Computed values

rhombohedral Y3GaAl3P7 (space group R3m) by r²SCAN → ΔEf -0.83 eV atom⁻¹
orthorhombic CrIr3Ru2 (space group Amm2), uniaxial strain ε = -0.5% along [010] by PBEsol → mean atomic volume 13.3 Å^3/atom
Sn3Pb3S2Te4 (space group Pm), -0.5% uniaxial strain along [100] by HSE06 → mean atomic volume 31.1 Å^3/atom
orthorhombic Hf2NiSi3 (space group Fmmm) by PBEsol → mean atomic volume 15.2 Å^3/atom
monoclinic IrSnSe4 (space group P2/m) by rVV10 → mean atomic volume 23.4 Å^3/atom
trigonal TiMoNbO6 (space group P-31c) by r²SCAN (remark: not the ground state) → ρ_calc 5.474 g/cc, average nearest-neighbour interatomic distance 1.989 Å, a 5.123 Å, unit-cell parameter c 8.879 Å, average distance from the Nb site to its 6 nearest neighbors 1.992 Å
trigonal Co2AlSn2 (space group P-3m1) by MACE-MPA-0 (machine-learned potential) → ΔEf -0.18 eV atom⁻¹
cubic MnCu2Ga (space group Fm-3m), initialized in the I4/mmm phase by r²SCAN → single-crystal elastic constant C12 122.1 GPa, single-crystal elastic constant C44 94.11 GPa, largest on-site spin moment 3.884 μB, E − E(Fm-3m) 0.65 meV atom⁻¹, ν_VRH 0.366
monoclinic NaLiRu2O6 (space group C2) by PBEsol → electronic density of states near the Fermi level (within about 0.2 eV) 0.400 states/eV per atom
tetragonal Y4Rh2Co2BC (space group I4/mmm) by r²SCAN → net magnetization 0.21 μB per atom
Cu2CdGeTe4 (space group I-42m) by r²SCAN → mean atomic volume 28.7 Å^3/atom
cubic RhCo7 (space group Fm-3m) by PET-OMat-S (machine-learned potential) → bulk modulus K 164 GPa
monoclinic C2H12Ga2N2 (space group P2_1/c), shear strain of +0.75% between the [001] and [010] directions by PET-OMat-S+D3(BJ) (machine-learned potential) → energy difference ΔE with respect to the unstrained lattice 0.030 meV atom⁻¹, τ 0.083 GPa
rhombohedral Ag6AsPS6 (space group R3), at p = 0.5 GPa by HSE06@PBE → calculated energy band gap 1.90 eV
trigonal ordered HgS0.25Se0.75 (space group P3m1) by Stillinger-Weber (force field) → mean atomic volume 27.3 Å^3/atom
SrMgCoGa2 (space group P4/mmm), spins alternating (110) planes by r²SCAN → largest on-site spin moment 0.000 μB